When CdS (P63mc) is measured, the electron mass is 0.2 m_e (300 K). According to DFT (r2SCAN), cadmium sulfide (space group No. 223) has an electron effective mass of 0.21 m₀. At the r2SCAN+D4 level, HfSbTe (space group No. 129) shows a total solar absorptance of a smooth, flat surface of 52 % and a reflectance difference between polarizations at 1064 nm of 6 points. At the DFT (r2SCAN) level, Li2MgPt4Zn (space group P4/mmm) shows a r2SCAN resistivity of a square wire of width 8 nm at 300 K of 15.2 μΩ cm. At the r2SCAN+rVV10 level, potassium borohydride (space group No. 156) shows a calculated band gap of 6.5 eV. At the DFT (r2SCAN) level, RbScO₂ (space group No. 194) shows a calculated band gap of 4.0 eV. According to r2SCAN+rVV10, Sr₂AsCl (space group No. 166) has an average volume per atom of 31 Å^3/atom. According to r2SCAN, from the optical spectrum, CaZn₂ (space group No. 191) has a ħω_p (Drude) of 6.58 eV. At the DFT (PBEsol) level, Ti₂W₄Tc (space group No. 139) shows an average volume per atom of 15 Å^3/atom.